| crystal | symmetry | case | theory | result |
|---|---|---|---|---|
| CdZnSi2SbP3 | P1, #1 | P = 4 GPa | DFT-HSE06 | d_max from Si to its first coordination shell 2.503 Å; volume change -4.634 % |
| SiGe | Fmmm, #69 | (001) in-plane biaxial strain of -0.5% | DFT-r2SCAN | d_max from Si to its first coordination shell 2.423 Å; out-of-plane strain ε⊥ for the (001) orientation 0.347 % |
| SnSiGe2 | Pm, #6 | [010] axis strained uniaxially by +1% | DFT-r2SCAN | d_max from Si to its first coordination shell 2.560 Å; mean transverse normal strain -0.204 % |